Calculated properties

MACE-MPA-0 (machine-learned potential) run on Ba2ZrSnO6 (space group Fm-3m, #225) finished: bulk modulus B = 141 GPa